First-principles data

SnGeSeTe in R3m, (010) facet, 4.2 Å film | GGA-PBEsol | average nearest-neighbour interatomic distance: 2.656 angstrom | z_max − z_min of the slab's atomic positions: 2.108 angstrom | shortest interatomic contact: 2.549 angstrom